Crystal  Symmetry  Case  Functional  Remark  Result
1T-tantalum disulfide  P-3m1  (0001) in-plane biaxial strain of +2.4%  GW (G₀W₀@PBEsol)  -  electronic DOS in a window of about ±0.2 eV centered on the Fermi energy 0.567 states/eV per atom; average Fermi velocity 4.945 10⁵ m/s
SrZrPd2  P4/mmm  -1.5% biaxial strain in the (001) plane  PBEsol+SOC  -  electronic DOS in a window of about ±0.2 eV centered on the Fermi energy 0.675 states/eV per atom; average Fermi velocity 3.956 10⁵ m/s
Ni7Al  I4/mmm  +1.5% biaxial strain in the (100) plane, other dimensions held  DFT-PBEsol  -  electronic DOS in a window of about ±0.2 eV centered on the Fermi energy 1.312 states/eV per atom; spin polarization P close to the Fermi level -68.90 %; largest on-site spin moment 0.488 Bohr magnetons; E_strain 6.901 meV per atom; average of the two in-plane principal stresses (tension taken as positive) 6.536 GPa
HfPdCuIn  F-43m  (110) in-plane biaxial strain of +4.5%  LDA (VWN)  -  electronic DOS in a window of about ±0.2 eV centered on the Fermi energy 0.430 states/eV per atom; average Fermi velocity 4.849 10⁵ m/s
Ti3Ag  Pm-3n  (001) in-plane biaxial strain of -3%  DFT (r2SCAN)  -  electronic DOS in a window of about ±0.2 eV centered on the Fermi energy 1.105 states/eV per atom; E_strain 25.60 meV per atom; average of the two in-plane principal stresses (tension taken as positive) -8.612 GPa
Zr2TiSSe5  Cm  at 1 gigapascals  DFT (LDA)  -  electronic DOS in a window of about ±0.2 eV centered on the Fermi energy 0.194 states/eV per atom
V8Pd  I4/mmm  -  SG4  -  electronic DOS in a window of about ±0.2 eV centered on the Fermi energy 1.029 states/eV per atom
ZrTe (zirconium monotelluride)  P-6m2  +0.75% [11-20] uniaxial strain  LAK  -  electronic DOS in a window of about ±0.2 eV centered on the Fermi energy 0.146 states/eV per atom; E_strain 0.332 meV per atom; σ_uniaxial (tensile > 0) 0.631 GPa
TiAg  Pmma  (010) in-plane biaxial strain of -1.2%  DFT (r2SCAN)  -  electronic DOS in a window of about ±0.2 eV centered on the Fermi energy 0.752 states/eV per atom; average Fermi velocity 3.855 10⁵ m/s; spin polarization P close to the Fermi level -4.46 %; largest on-site spin moment 1.117 Bohr magnetons; E_strain 2.223 meV per atom; average of the two in-plane principal stresses (tension taken as positive) -1.896 GPa
MgLa3Y2  P4/mmm  -  optB88-vdW  -  electronic DOS in a window of about ±0.2 eV centered on the Fermi energy 1.462 states/eV per atom
Ag4Al  C2/m  using the Ag4In cell parameters  hybrid DFT (HSE06)  -  electronic DOS in a window of about ±0.2 eV centered on the Fermi energy 0.259 states/eV per atom
PbS2  P63mc  -  rev-vdW-DF2  doubtful: it relaxed to a cell whose proportions differ from the given one's by over 8%  electronic DOS in a window of about ±0.2 eV centered on the Fermi energy 0.335 states/eV per atom
LaNi2Ag3  P6/mmm  -  OFR2  -  electronic DOS in a window of about ±0.2 eV centered on the Fermi energy 0.377 states/eV per atom
MnHgSe2  R-3m  -  hybrid DFT (HSE06)  -  electronic DOS in a window of about ±0.2 eV centered on the Fermi energy 0.116 states/eV per atom; spin polarization P close to the Fermi level 99.75 %; largest on-site spin moment 3.796 Bohr magnetons
Ti4MoWC4  Pm  -1.5% biaxial strain in the (001) plane  optB86b-vdW  -  electronic DOS in a window of about ±0.2 eV centered on the Fermi energy 0.311 states/eV per atom
AgNiIn3  P3m1  -  DFT-PBEsol  -  electronic DOS in a window of about ±0.2 eV centered on the Fermi energy 0.251 states/eV per atom; G_VRH 34.92 GPa; polycrystalline Young's modulus (Hill) 92.34 GPa; C11 122.6 GPa; C12 75.21 GPa; C13 49.76 GPa